We ran DFT-HSE06 on the (10-10) surface of BaLa2Co (P-3m1) (10.5 Å film) and found that its calculated band gap is 0.0 eV.